First-principles data

When CuZnO₂ [P4/mmm, #123] is calculated with r2SCAN meta-GGA (remark: doubtful: it includes the strain energy of another functional's geometry), the energy of mixing from ZnO and CuO in the Fm-3m structure is -0.481 meV/atom.

When CuZn₃O₄ [Pm3̄m, #221] is calculated with vdW-DF-C09 (remark: doubtful: the cell and its end members may not have kept one structure), the energy of mixing from ZnO and CuO in the Fm-3m structure is -9.055 meV/atom.